DFT results

When Mn12As3PTe6 (space group Cm, no. 8) is calculated with r²SCAN+rVV10, the total magnetic moment per atom is 0.00 Bohr magnetons per atom.